Computed values

DFT (r2SCAN) run on PtAg₄ [I4/m] finished: root-mean-square Fermi velocity = 10.32 10⁵ m/s, plasma frequency along a = 6.70 eV, plasma frequency along b = 6.70 eV, plasma frequency along c = 6.39 eV